SOGGA run on ordered Hf₂.₅Zr₀.₅Cu₅ (I4mm) (remark: doubtful: it includes the strain energy of another functional's geometry) finished: Zr₃Cu₅–Hf₃Cu₅ mixing energy (P4/mmm endmembers as reference) = -1.475 meV/atom
SOGGA run on HfZr5Cu10 (I4/mmm) (remark: doubtful: it includes the strain energy of another functional's geometry) finished: Zr₃Cu₅–Hf₃Cu₅ mixing energy (P4/mmm endmembers as reference) = -1.813 meV/atom